Calculated properties

- Ni2YF7 (P212121): r²SCAN+U ΔEf -3.13 eV/atom
- As2TeS2 (P21/c): r²SCAN+rVV10 ΔEf -0.09 eV/atom
- Cu2MoO6 (P42/mnm): r²SCAN ΔEf -1.14 eV/atom
- RuZr3B4 (Pmmm): r²SCAN ΔEf -0.92 eV/atom
- Ti2Fe2C (Fd-3m): r²SCAN ΔEf -0.38 eV/atom
- Mg3ZnO4 (P-6m2): r²SCAN ΔEf -2.58 eV/atom
- Au2O3Se3S (P21/m): r²SCAN+rVV10 ΔEf -0.57 eV/atom
- Ba2GaSe3 (Cmce): r²SCAN ΔEf -1.76 eV/atom
- ZrPb3O5 (Pca21): r²SCAN+rVV10 ΔEf -2.07 eV/atom
- HgTiNa (P21/c): r²SCAN ΔEf -0.13 eV/atom
- Al3SrB (P-1): r²SCAN ΔEf -0.10 eV/atom
- AlMgGeN3 (R3m): r²SCAN ΔEf -0.83 eV/atom
- Ti2HfN4 (R-3m): r²SCAN ΔEf -1.63 eV/atom
- MoTa2O6 (P-31m): r²SCAN+U ΔEf -2.73 eV/atom
- AlSi (Pmma): r²SCAN ΔEf 0.05 eV/atom
- Mn2GeTaSe6 (Pnma): r²SCAN+rVV10 ΔEf -0.69 eV/atom